{"compound": "non-crystalline InGaZnO₄", "system": "In atom (bonded to 5 O; 3.20 Å from the defect) at interstitial H (charge -1; as H on metal; nearest metals In at 1.7 Å, Ga at 2.4 Å, In at 2.6 Å, In at 3.1 Å and In at 3.2 Å)", "method": "LAK on r²SCAN geometries", "remark": "such values missed their lab check, which had only other elements; a learned potential made the glass; usually not the lowest form at this charge", "quadrupole coupling C_Q of ¹¹⁵In [MHz]": 166}